DFT results

## monoclinic Ti5Nb3C2N6 (Pm, monoclinic), neutral C vacancy (VC) (next to 4 Nb and 2 Ti), 32-atom cell, from the pure elements
PBEsol results
defect formation energy: 0.53 eV

## monoclinic Ga6AlBAs8 (Pm, monoclinic), neutral Al-on-Ga antisite defect (AlGa) (site 5 of 6), 64-atom cell, from the pure elements
HSE06 results
remark: doubtful: it includes the strain energy of another functional's geometry
defect formation energy: -0.32 eV

## cubic TaRh7 (Fm-3m, cubic), neutral O interstitial defect (O_{i}), 32-atom cell, Rh-rich
r2SCAN results
defect formation energy: 0.28 eV

## cubic ZrCo4Au (F-43m, cubic), neutral Co-on-Au antisite defect (CoAu), 24-atom cell, from the pure elements
r2SCAN results
defect formation energy: 0.53 eV

## hexagonal YIr6Ge3Si (P-6m2, hexagonal), neutral Ir vacancy (VIr) (12-fold site), 33-atom cell, from the pure elements
r2SCAN+D3(BJ)+SOC results
remark: doubtful: it includes the strain energy of another functional's geometry
defect formation energy: 1.28 eV

## tetragonal Rh4Ni (I4/m, tetragonal), neutral Rh vacancy (VRh), 30-atom cell, Rh-rich
BEEF-vdW results
remark: doubtful: it includes the strain energy of another functional's geometry
defect formation energy: 1.37 eV

## tetragonal VNi14Si (P4/mmm, tetragonal), neutral Ni vacancy (Vac_{Ni}) (site 2 of 5), 32-atom cell, from the pure elements
r2SCAN results
remark: doubtful
defect formation energy: 1.15 eV

## tetragonal TiAu2Sn (P4/mmm, tetragonal), neutral Sn-on-Au antisite defect (SnAu), 32-atom cell, from the pure elements
r2SCAN results
defect formation energy: 0.22 eV

## LaZnSbO (R-3m), neutral O vacancy, 32-atom cell, from the pure elements
SevenNet-0+D3(BJ) (machine-learned potential) results
defect formation energy: 5.56 eV

## triclinic Cd2HgZnS4 (P1, triclinic), neutral Cd vacancy (VCd) (site 2 of 2), 32-atom cell, from the pure elements
r2SCAN+rVV10 results
defect formation energy: 4.23 eV

## orthorhombic PtPdSi (Pnma, orthorhombic), neutral Pd-on-Pt antisite defect (PdPt), 24-atom cell, from the pure elements
LDA results
remark: doubtful: it includes the strain energy of another functional's geometry
defect formation energy: 0.07 eV

## trigonal Pt3TeSSe4 (P3, trigonal), neutral Pt-on-Se antisite defect (PtSe) (site 2 of 2), 27-atom cell, from the pure elements
rev-vdW-DF2 results
defect formation energy: 0.66 eV